Calculated properties

Cd1 Cu4 Mg1 (I-4m2, no. 119) by MACE-MPA-0 (machine-learned potential) -> ΔE_mix vs. Fd-3m MgCu2 and Fd-3m CdCu2 -18.68 meV atom⁻¹